First-principles data

monoclinic HfO2 in P21/c, Sr on Hf's site, charge -1, spin 1/2, about C1 symmetry, nucleus: Hf with 7 O at 1.97 to 2.30 Å, 2.09 Å from the atom with the most spin | HSE (remark: this charge is never the stable one; the isotropic part lacks core polarization) | ¹⁷⁷Hf A-tensor eigenvalue of smallest magnitude: -21.0 MHz | intermediate-magnitude principal value of the ¹⁷⁷Hf hyperfine tensor: -22.8 MHz | largest-magnitude principal value of the ¹⁷⁷Hf hyperfine tensor: -25.1 MHz
HfZrO₄ in Pc, (V_{O}–Si_{Hf}) defect complex, polar orthorhombic phase, Hf and Zr in alternate (001) planes, charge -2, at a 3-fold site of O, C1 symmetry | HSE06 at r²SCAN's lattice | average distance between the defect Si atom and 2 neighboring O atoms: 1.730 angstrom
a shorted capacitor of polar (Pca21) HfO2 (001) between NiO2-ended LaNiO3(001) electrodes, 8 cation planes thick, cubic perovskite LaNiO3 strained to fit the film, abrupt single-domain model, polarization counted from cubic fluorite | spin-polarized r²SCAN+rVV10 on geometries relaxed without spin (remark: the same calculation in HSE06 missed its lab check; the electrode is strained by up to 6.6%; an electrode reconstructed; sensitive to spin; a band edge is near the Fermi level in r2SCAN+rVV10, so carriers may spill into the film) | hole barrier Φ_h at the interface with negative bound polarization charge: 0.10 eV | hole barrier Φ_h at the interface with positive bound polarization charge: 0.21 eV
Ge in Fd-3m, N interstitial at the Lomer dislocation, Burgers vector 1/2⟨110⟩, line along ⟨110⟩, glide plane (001), core structure: 5/7 ring, one defect per 16.1 Å of line | HSE06 on r²SCAN geometries (remark: not checked against measurements; an electronic state is unsure; the crystal between the cell's cores is strongly sheared) | equilibrium charge state q at the dislocation core for E_F = E_VBM + 12% of E_g: 1 e | thermodynamically stable defect charge state in bulk, E_F at 12% of the band gap above the VBM: 1 e | +1/-1 charge-state transition energy in the bulk crystal, away from the dislocation, referenced to the bulk valence band edge: 0.34 eV
sapphire (Al₂O₃), Ir_{Al} center, charge +3, spin 3/2, about C3 symmetry, nucleus: Ir with 6 O at 1.87 to 1.94 Å, part of the defect and with the most spin | DD-PBE0 on HSE06 geometries | atomic spin population (Voronoi partitioning): 1.622 electrons
amorphous GeSe, reaction Ge-Ge + HCl → Ge-Cl + H-Ge of one molecule with one Ge-Ge bond, at one 2.47 Å bond picked as typical, with the attacked Ge bonded to 2 Se and 2 Ge, and the leaving Ge to 2 Se and 2 Ge at angles of 91°, 102° and 151° to the bond | r²SCAN+rVV10 (remark: not checked against measurements; a learned potential made the glass) | ΔE(free molecule + empty glass → pre-reaction complex): -0.36 eV
bare MgO(100), band of the rock of CH3 bonded to Si (the highest in wavenumber of 3 such; 2 modes per cell) at the reacting site after the step SiMe3(NMe2) → SiMe3* + NMe2*, 1.4 nm² cell | r²SCAN+rVV10 (remark: such values missed their lab check in r2SCAN+rVV10; the product may have lower forms) | lowest harmonic frequency in the band: 831 1/cm | highest harmonic frequency in the band: 857 1/cm
β-Si₃N₄(0001) with 6.0 surface NH₂ and 6.0 surface NH species per square nanometre, reaction N-H* + MnCp2 → N-Mn(C5H5)* + CpH (first ligand exchange), 1.50 nm² cell | transition-state theory on rev-vdW-DF2//r²SCAN+rVV10 (remark: r2SCAN+rVV10 missed its lab check on barriers) | common logarithm of the rate constant in s⁻¹ for the adsorbed reactant to cross the barrier at 100 °C: -1.5 | common logarithm of the rate constant in s⁻¹ for the adsorbed reactant to cross the barrier at 200 °C: 1.5 | common logarithm of the rate constant in s⁻¹ for the adsorbed reactant to cross the barrier at 300 °C: 3.5 | common logarithm of the rate constant in s⁻¹ for the adsorbed reactant to cross the barrier at 400 °C: 4.9
MgAl₂O₄ in Fd-3m, spinel structure, in tension along [110], other stresses relaxed | r²SCAN (remark: on a k-mesh that may miss the band edges; past the first instability in r2SCAN) | calculated E_g at 17.5% strain in tension: 5.11 eV | calculated E_g at 20% strain in tension: 4.94 eV | calculated E_g at 22.5% strain in tension: 4.76 eV | calculated E_g at 25% strain in tension: 4.56 eV | calculated E_g at 27.5% strain in tension: 4.36 eV | calculated E_g at 30% strain in tension: 4.16 eV
H-covered Ge(110), neutral S atom on Ge's site, 1.36 nm² cell | HSE06-D3(BJ)//r²SCAN+rVV10 (remark: r2SCAN+rVV10 missed its lab check; includes a rearrangement of the surface) | E(top layer) − E(layer 6): -1.15 eV | E_seg (layer 6 → layer 2), negative if favorable: -0.57 eV | E_seg(6→3), negative = favourable: -0.24 eV
near-interface indium vacancy at the Al₂O₃/In₀.₅Ga₀.₅As(001) interface with cation termination, 9.3 Å into the In0.5Ga0.5As from interface 2, the lower cation-terminated (001) face of In0.5Ga0.5As against Al2O3, at a site bonded to 4 As | HSE (remark: one site in one model; the defect moves or rebonds away from this site; this method missed its lab check) | Fermi contact coupling of 115In at the atom carrying the most spin, charge state +2: 2950.6 MHz
Si in Fd-3m, interstitial Cl at the 90° Shockley partial, Burgers vector 1/6⟨112⟩, line along ⟨110⟩, glide plane (111), core structure: glide set, with the single-period reconstruction, one defect per 15.4 Å of line | r²SCAN (remark: not checked against measurements) | (+1/-1) transition level above the bulk valence band maximum for the defect at the dislocation core: 0.54 eV | +1/0 charge-state transition energy in the bulk crystal, away from the dislocation, referenced to the bulk valence band edge: 0.74 eV
the aqueous cleavage of the Sn-O bond of Sn(OH)2F-OSn(OH)3 (a cluster model of SnO2) by OH⁻, 3 further explicit waters, etchant at 1 mol/L, hydrolysis | ωB97M-V/SMD//B3LYP-D4 (remark: this method missed its lab check; the metal has fewer neighbors than in many solids, so may react far more easily than its film; the metal may hold too few waters; ωB97M-V's barriers on metals are below measured ones; forms with a further bridge, which can be much lower, were left out) | effective activation Gibbs energy at 25 °C (maximum rise above the lowest preceding minimum, reactants included): 47.5 kJ/mol | base-10 logarithm of the per-bond Eyring rate in s⁻¹ at 25 °C and an etchant concentration of 1 mol L⁻¹: 4.5
reaction Ru(tmm)(CO)3* → Ru(tmm)(CO)2* + CO* on Al-terminated RuAl(100) precovered with 1.9 tmm per nm², 1.61 nm² cell, tmm: trimethylenemethane | RPBE//rev-vdW-DF2 (remark: it binds differently on the clean surface) | transition-state energy relative to that on the clean surface, both referenced to the gas phase: 0.38 eV
0.25 ML O(hcp)/Ru(0001)-(2×2), F atom (bonded to C) of intact adsorbed CF2, coverage 0.99 per nm² | PBEsol ΔSCF on r²SCAN+rVV10 geometries (remark: its lab check passed, but had no case like this; at best metastable, as a reacted form is lower) | BE(F 1s) relative to the Fermi edge with single-line experimental calibration: 685.91 eV
a-In–Ga–Zn–O with cation ratio In:Ga:Zn = 2:1:1, O atom (of a hydroxyl; neighbours In at 2.08 Å (which has 6 O), In at 2.29 Å (6 O), In at 2.51 Å (7 O); H at 0.982 Å; 0.98 Å from the defect) at interstitial H (charge +1; as a hydroxyl; nearest metals Zn at 2.5 Å, In at 2.5 Å, Ga at 2.7 Å, In at 2.7 Å and In at 2.9 Å) | r²SCAN (remark: such values missed their lab check; a learned potential made the glass; includes a lasting rearrangement of the glass; the sign means little, as η is near 1) | ¹⁷O quadrupole coupling C_Q (eQV_zz/h): 5.25 MHz | quadrupole asymmetry parameter η: 0.86
Y₂Si₂O₇ in non-crystalline form, reaction Y-O + NH3 → Y-NH2 + H-O of one molecule with one Y-O bond, at one 2.3 Å bond picked as typical, with the attacked Y bonded to 7 O, and the leaving O to 4 Y at angles of 98°, 105° and 125° to the bond | r²SCAN+rVV10 (remark: a learned potential made the glass; other bonds change too) | ZPVE contribution to the reactant-complex energy (w.r.t. the infinitely separated molecule and glass): 0.15 eV
reaction TiF4* → TiF3* + F* on Al-terminated γ-TiAl(110) precovered with 8.8 CH3 per nm², 1.37 nm² cell | r²SCAN+rVV10//rev-vdW-DF2 (remark: the same calculation in rev-vdW-DF2 missed its lab check on clean surfaces' barriers; the surface itself rearranges; the layer rearranges into a higher form than its reference, and a lower one may exist; the layer has a lower arrangement that the search missed; the barrier may be too high, as the path starts above the reactants' lowest state; the search may have missed a lower arrangement of the layer; may include a further rebuilding of the surface; the layer is metastable; the slab's lower magnetic state isn't used) | E_a from the adsorbed reactant: 1.33 eV
ZnSe, Se_{Zn} center, net spin 0 μB at charge 0 and 1 μB at charge -1 | HISS + one-dimensional multiphonon theory with HSE06 coupling (remark: a lower electronic state was found; one vibration describes it poorly; such values missed their lab check badly, and real capture can be far faster) | direct non-radiative multiphonon capture cross-section for electrons at 300 K, defect initially in charge state 0: 2.8e-15 cm²
interstitial Mg in amorphous Ru₅₀Zr₅₀, relaxed from the largest voids, mean over sites | r²SCAN (remark: not checked against measurements; a learned potential made the glass) | E_sol vs. bulk Mg: 0.49 eV
O vacancy with 2 N in place of 2 O beside it near the interface of Al2O3 on Si(001), 0.2 Å into the amorphous Al2O3 from interface 1, the upper (001) face of Si against Al2O3 | TASK (remark: one site in one model; one charge is only metastable; its rebonding leaves an atom further out short of a bond; the same calculation in HSE06 missed its lab check) | +2/+1 CTL with respect to the VBM of Si: -0.12 eV
ZrSiO₄ in I4₁/amd, (Hᵢ–F_{O}) defect complex, charge +1, spin 1/2, about C1 symmetry, nucleus: O with 1 Si at 1.61 Å and 2 Zr at 2.21 to 2.23 Å, 2.21 Å from the atom with the most spin | r²SCAN on HSE06 geometries (remark: this charge is never the stable one; in a test radical the isotropic part was over 25% off the all-electron value) | isotropic ¹⁷O hyperfine constant A_iso: -0.03 MHz | anisotropic ¹⁷O hyperfine coupling constant b (A∥ = a + 2b): -1.21 MHz
ZnInGaO₄ in R3m, Be_{Zn} center, ordered model, neutral, 1e20 defects/cm³ | PBEsol (partly with r²SCAN force constants) + T-matrix and Boltzmann transport (remark: the same calculation in r2SCAN missed its lab check; the real, disordered material conducts heat much less well) | average phonon-defect scattering rate at 1.5 THz due to the mass difference only: 0.37 ns⁻¹
clean β-Ga₂O₃(010) surface, etch step *OH + *OH → *O + H2O(g) (H2O forming from OH and a neighbouring OH; once the site has reacted with 2 HCl), 1.37 nm² cell | HSE06-D3(BJ)//r²SCAN+rVV10 (remark: not checked against measurements; a higher saddle may lie on the way; includes a rearrangement after desorption; the initial surface may have a lower form; the saddle covers only a later part of the step; the surface is metastable, as it has a lower form) | largest forward energy span between any two states of the reaction profile, including desorption: 2.44 eV
gas-phase abstraction Rh(C2H4)2(acac) + Cl → Rh(CH3C(O)CHC(CH2)O)(C2H4)2 + HCl, acac: acetylacetonate | r²SCAN-D4//ωB97X-D3(BJ) (remark: the same calculation in ωB97M-V missed its lab check on transition metals' reaction enthalpies) | ΔH_r(T = 298 K): -56.6 kJ/mol
a single N adatom on Hf(0001) | transition-state theory on RPBE with PBEsol's prefactor (remark: the same calculation in r2SCAN+rVV10 missed its lab check on barriers; the program warned about an electronic state; the slab's magnetism may be an artefact) | site-to-site jump frequency per path along the easiest direction at 25 °C: 0.00015 s⁻¹ | site-to-site jump frequency per path along the easiest direction at 100 °C: 0.41 s⁻¹ | site-to-site jump frequency per path along the easiest direction at 250 °C: 3400 s⁻¹ | site-to-site jump frequency per path along the easiest direction at 400 °C: 510000 s⁻¹
F-decorated V_N near the interface between Si₃N₄ and the polar GaN surfaces, 3.9 Å into the GaN from interface 1, the Ga face, (0001), of GaN against Si3N4 | r²SCAN (remark: one site in one model; not checked against measurements) | F binding energy, E_F at the valence band top of GaN, reference interstitial F 4.9 Å into GaN, positive when bound: 5.83 eV | binding energy of F (positive for bound) referenced to the F interstitial 4.9 Å deep in GaN, E_F at midgap of GaN: 4.38 eV | E_b (positive = bound) vs. F_i at 4.9 Å depth in GaN, E_F = E_CBM of GaN: 2.65 eV
C_O with added F near the a-HfO₂/a-InGaZnO₄ interface, 0.9 Å into the amorphous InGaZnO4 from interface 1 | HSE (remark: one site in one model; includes a wider rearrangement of the stack; an unsure charge correction; not checked against measurements) | energy to release F to an interstitial site 5.0 Å into amorphous InGaZnO₄, Fermi level at the CBM of amorphous InGaZnO₄: 0.80 eV
InP, (V_{In}–S_{P}) defect complex, charge 0, spin 1, about Cs symmetry, nucleus: S with 3 In at 2.54 to 2.55 Å, part of the defect, 4.33 Å from the atom with the most spin | DD-PBE0 on HSE06 geometries (remark: the ground state is unsure; the isotropic part lacks core polarization) | isotropic component of the sulfur-33 hyperfine interaction: 0.42 MHz | uniaxial hyperfine constant (A∥ − a)/2 of sulfur-33: 0.34 MHz
ZrO₂ (polar orthorhombic, No. 29) doped with La on 6.25% of cation sites and F on 3.12% of anion sites, stress-free, one quasi-random Zr30La2O62F2 cell, uniform polarization reversal through the tetragonal structure | r²SCAN+rVV10 | average displacement of the anions with respect to the cations: 0.544 angstrom | path-averaged effective charge of an anion: -1.90 e
HfO₂ (polar orthorhombic, No. 29) doped with V on 12.5% of cation sites and N on 6.25% of anion sites, stress-free, one quasi-random Hf28V4O60N4 cell, single domain, axis 1 the long one and 3 along the polarization as counted from fluorite | LDA (remark: not checked against measurements) | elastic stiffness C44: 81 GPa | elastic stiffness C55: 44 GPa | elastic stiffness C66: 103 GPa
a-In–Ga–Zn–O with cation ratio In:Ga:Zn = 10:1:1, O atom (bonded to 3 In and 1 Zn; 2.72 Å from the defect) at an O vacancy (charge +2; the missing O was bonded to 2 In and 1 Zn; nearest metals Zn at 1.7 Å, In at 2.5 Å, In at 2.6 Å, In at 3.4 Å and In at 3.5 Å) | r²SCAN (remark: not checked against measurements; a learned potential made the glass; without the cell's charged background, about 0.2 eV higher per unit of positive charge; with the core hole its sign may differ) | initial-state O 1s core-level shift (CLS) from the mean O binding energy in the defect-free film: 0.31 eV | initial-state chemical shift of the O 1s XPS binding energy from the same atom's defect-free value: 0.56 eV